Task: estimate the DFT-LDA result for a neutral Nb-on-W antisite in TiNbWN3 in P3m1 (24-atom cell).
Answer: N(E) within ~0.4 eV of E_F 0.321 states/eV per atom

Q: What does r²SCAN give for Hf2Zr4S3 in P-1?
A: The Hf–neighbour distance averaged over the 3 closest atoms is 2.579 Å.

Q: What does r²SCAN give for a Pd-for-Rh substitution in MnRhCoGe in F-43m, cubic (1 in every 8 substituted)?
A: The N(E) within ~0.4 eV of E_F is 0.271 states/eV per atom, the electron spin polarization in an energy window around E_F is 68.68 %, the total magnetization of the cell is 41.29 μB and the largest atomic spin magnetic moment is 3.662 μB.

Q: What does HSE give for a (010)-oriented surface of Ca5MnP4 in Cm, monoclinic (8.1-Å-thick slab) (remark: not the ground state)?
A: The E_vac − E_CBM is 2.82 eV.